Simulation summary

compound; symmetry; system; method; remark; formation energy [eV]
Al3CoHf2; P63/mmc, no. 194; neutral Hf-site vacancy (V(Hf)), 36-atom cell, from the pure elements; HSE06; doubtful: it includes the strain energy of another functional's geometry; 2.88
Sn2Si5C; Pm; neutral Sn-on-Si antisite (site 4 of 5), 32-atom cell, from the pure elements; PET-OMat-S (machine-learned potential); -; -0.69
PtCo2Ti; P4/mmm, no. 123; neutral Co-on-Pt antisite (Co(Pt)), 32-atom cell, from the pure elements; r2SCAN+rVV10; doubtful: the cells may be in different spin or electronic states, so their differences needn't come from the stated change; -0.75
Ir3PtGe4; Pm; neutral Ir vacancy (site 1 of 3), 32-atom cell, from the pure elements; SevenNet-l3i5 (machine-learned potential); -; 0.46
AgPd2Se4; Fd-3m, no. 227; neutral Ag-on-Se antisite (Ag(Se)), 56-atom cell, from the pure elements; optB86b-vdW; doubtful: it includes the strain energy of another functional's geometry; 1.28
CaSrSi; F-43m, no. 216; neutral Si-site vacancy (V(Si)), 24-atom cell, from the pure elements; LDA; doubtful: it includes the strain energy of another functional's geometry; 1.75
Rh2NiAl3; P4/mmm; neutral Ni vacancy, 24-atom cell, from the pure elements; LDA; doubtful: it includes the strain energy of another functional's geometry; 1.30
Ti2Rh9Cu; P4/mmm; neutral Cu vacancy, 48-atom cell, from the pure elements; PET-OMAD-S (machine-learned potential); -; 1.68
Ga5AlP2As4; P3m1; neutral P vacancy (site 1 of 2), 36-atom cell, from the pure elements; PBEsol; -; 3.28
Ga6HfSc; P4/mmm, no. 123; neutral Sc-on-Ga antisite (Sc(Ga)) (next to 8 Ga and 4 Hf), 32-atom cell, from the pure elements; PBEsol; doubtful; -0.17
Mg2RhIn3; Pmma; neutral Mg interstitial, 24-atom cell, from the pure elements; WC; doubtful: it includes the strain energy of another functional's geometry; 1.39
Al2WTi3; P4/mmm, no. 123; neutral interstitial He (He(i)), 24-atom cell, from the pure elements; PBEsol; -; 3.35
La2Mg5Ca; C2/m, no. 12; neutral La-site vacancy (V(La)), 32-atom cell, from the pure elements; MACE-MPA-0 (machine-learned potential); doubtful: it relaxed to a cell whose proportions differ from the given one's by over 8%; 1.49
PtHfSi; P21/m, no. 11; neutral native Pt interstitial (Pt(i)), 36-atom cell, from the pure elements; r2SCAN+SOC; doubtful: it includes the strain energy of another functional's geometry; 3.86
HgCd2SeTe2; Cm, no. 8; neutral Cd-site vacancy (V(Cd)) (next to 2 Se and 2 Te), 36-atom cell, from the pure elements; r2SCAN; -; 2.82
NbTa4VC6; P3m1, no. 156; neutral Ta-site vacancy (v(Ta)) (site 1 of 4), 48-atom cell, from the pure elements; MS0; doubtful: it includes the strain energy of another functional's geometry; 4.45